First-principles data

L10 NiAu, ferromagnetic (001) planes stacked antiferromagnetically; PBEsol (remark: doubtful: it includes the strain energy of another functional's geometry); energy relative to the ferromagnetic start: 0.14 meV per Ni atom
tetragonal MoPt (P4/mmm); r2SCAN; lowest optical phonon at the zone centre (negative if imaginary): 129.9 cm⁻¹